Q: What does r²SCAN give for Mn at the Ru(0001)/TiN(111) coincidence interface with Ti-terminated TiN (one impurity atom per 1.01 nm², near-coincidence match of 16:13 surface cells, in-plane rotation 13.9°, misfit accommodated by straining TiN 0.3% and 0.3%) (remark: not checked against measurements; an idealized interface, with no sites tried inside the TiN; the conductor would break within itself first)?
A: The free-surface segregation energy of a substitutional solute in bulk ruthenium, segregated to the TiN fracture surface (negative if bound) is 0.39 eV.

Task: estimate the r²SCAN result for Co at the coincidence interface between Ru(0001) and bcc Ta(110) (one impurity atom per 0.76 nm², near-coincidence match of 6:5 surface cells, in-plane rotation 19.5°, misfit accommodated by straining the tantalum 0.2% and -1.8%) (remark: not checked against measurements; an idealized interface, with no sites tried inside the Ta; the conductor would break within itself first).
Answer: E_seg^FS (solute on the Ta fracture surface vs. substitutional in bulk Ru, negative if bound) -0.38 eV

Q: What does r²SCAN give for Cl at the coincidence interface of Ru(0001) with Al-terminated α-Al2O3(0001) (one impurity atom per 0.76 nm², near-coincidence match of 3:1 surface cells, in-plane rotation 30°, misfit accommodated by straining Al2O3 -1.6% and -1.6%) (remark: not checked against measurements; an idealized interface, with no sites tried inside the Al2O3; the cell's two interfaces act on each other across the thin layer; a lower structure may exist)?
A: The surface segregation energy, substitutional solute in bulk Ru to the Ru fracture surface, negative if bound is -6.39 eV.

Q: What does r²SCAN give for the Cu atom at the [1-100]-axis symmetric tilt grain boundary on the (11-24) plane of hcp Ru (solute concentration at the boundary of 1 atom/0.65 nm²) (remark: not checked against measurements; the host has moments that may be an artifact)?
A: The surface segregation energy from a substitutional site in bulk Ru, solute at its most stable site on either fracture surface (negative if bound) is -1.51 eV.

Q: What does r²SCAN give for Cl at the coincidence interface of Ru(0001) with β-Si3N4(0001) (one solute atom per 1.58 nm², matched at 25:3 surface cells, rotated by 30°, Si3N4 strained by 2.6% and 2.6%) (remark: not checked against measurements; an idealized interface, with no sites tried inside the Si3N4; includes a transfer of charge that parted faces wouldn't have)?
A: The free-surface segregation energy of a substitutional solute in bulk ruthenium, segregated to the Si3N4 fracture surface (negative if bound) is -5.97 eV.

Task: estimate the r²SCAN result for tungsten at the coincidence-lattice interface between Ru(0001) and the Si-terminated (111) face of cubic 3C-SiC (one impurity atom per 0.76 nm², near-coincidence match of 4:3 surface cells, in-plane rotation 30°, misfit accommodated by straining SiC 1.4% and 1.4%) (remark: not checked against measurements; an idealized interface, with no sites tried inside the SiC; includes a transfer of charge that parted faces wouldn't have).
Answer: free-surface segregation energy of a substitutional solute in bulk ruthenium, segregated to the SiC fracture surface (negative if bound) 2.56 eV

Q: What does r²SCAN+rVV10 give for Cu impurity at the coincidence-matched Ru(0001)/bilayer-graphene heterointerface (1 solute atom/0.82 nm², supercell matching 13:16 surface cells, rotation θ = 13.9°, ε(graphene) = -1%, -1%) (remark: not checked against measurements; an idealized interface, with no sites tried inside the graphene)?
A: The free-surface segregation energy from a substitutional site in bulk Ru (negative if bound) (solute on the graphene fracture surface) is 2.49 eV.

Q: What does r²SCAN give for tungsten segregated at the Ru(0001)∥Ta-terminated WC-type TaN(0001) coincidence interface (one impurity atom per 1.01 nm², near-coincidence match of 16:13 surface cells, in-plane rotation 13.9°, misfit accommodated by straining TaN 2.2% and 2.2%) (remark: not checked against measurements; an idealized interface, with no sites tried inside the TaN; the host has moments that may be an artifact; the conductor would break within itself first)?
A: The free-surface segregation energy of a substitutional solute in bulk ruthenium, segregated to the TaN fracture surface (negative if bound) is 1.67 eV.

Q: What does r²SCAN give for Ta at the Ru(0001)/Ti(0001) coincidence interface (one impurity atom per 1.01 nm², near-coincidence match of 16:13 surface cells, in-plane rotation 13.9°, misfit accommodated by straining the titanium 2.2% and 2.2%) (remark: not checked against measurements; an idealized interface, with no sites tried inside the Ti; the conductor would break within itself first)?
A: The surface segregation energy, substitutional solute in bulk Ru to the Ru fracture surface, negative if bound is -0.56 eV.

Q: What does r²SCAN give for P at the coincidence interface of Ru(0001) with O-terminated α-quartz SiO2(0001) (one solute atom per 0.82 nm², matched at 13:4 surface cells, rotated by 13.9°, SiO2 strained by -0.9% and -0.9%) (remark: not checked against measurements; an idealized interface, with no sites tried inside the SiO2; the fracture surfaces are metastable; the bare oxygen-rich face may have a lower form)?
A: The surface segregation energy, substitutional solute in bulk Ru to the Ru fracture surface, negative if bound is -2.62 eV.

Q: What does r²SCAN give for Co at the coincidence interface of Ru(0001) with N-terminated wurtzite AlN(000-1) (one solute atom per 0.76 nm², matched at 4:3 surface cells, rotated by 30°, AlN strained by 0.5% and 0.5%) (remark: not checked against measurements; an idealized interface, with no sites tried inside the AlN; includes a transfer of charge that parted faces wouldn't have)?
A: The free-surface segregation energy of a substitutional solute in bulk ruthenium, segregated to the AlN fracture surface (negative if bound) is -1.47 eV.